DFT results

| Formula | Space group | Theory | Refractive index at long wavelengths | Electronic permittivity | Refractive index at 589 nm | Birefringence at long wavelengths | Birefringence at 589 nm | Abbe number |
|---|---|---|---|---|---|---|---|---|
| CmP$_{3}$O$_{9}$ | C222$_{1}$ | r2SCAN shifted to the HSE06 gap | 1.61 | 2.58 | 1.62 | 0.026 | 0.027 | 89 |